ωB97M-V//ωB97X-D3(BJ) run on gaseous IrCp(NCMe), name: (acetonitrile)(cyclopentadienyl)iridium finished: N 2p share of the orbital emptied by vertical ionization = 34 %, Ir 5d share of the orbital emptied by vertical ionization = 34 %, C 2p share of the orbital emptied by vertical ionization = 25 %
ωB97M-V//ωB97X-D3(BJ) run on gaseous Zr(NCO)(NMe2)3, name: tris(dimethylamido)(isocyanato)zirconium finished: N 2p share of the orbital emptied by vertical ionization = 68 %, H 1s share of the orbital emptied by vertical ionization = 17 %, Zr 4d share of the orbital emptied by vertical ionization = 9 %, root-mean-square radius of the orbital emptied by vertical ionization = 1.6 Å